Computed values

rMS-RPBEl run on Mg4Cu4AsP3 (space group I4mm) finished: formation energy referenced to the P4/nmm phases of MgCuAs and MgCuP = 4.451 meV/atom